First-principles data

| Compound | Symmetry | Theory | Remark | Piezoelectric stress coefficient (e11) [C/m²] | Piezoelectric stress coefficient (e14) [C/m²] | Piezoelectric stress coefficient (e15) [C/m²] | Piezoelectric stress coefficient (e22) [C/m²] | Piezoelectric stress coefficient (e31) [C/m²] | Piezoelectric stress coefficient (e33) [C/m²] |
|---|---|---|---|---|---|---|---|---|---|
| CaIn2TiO6 | R3 | DFT (r2SCAN) | signs depend on the cell's orientation | -0.65 | 0.38 | -0.45 | -0.10 | -0.21 | -0.53 |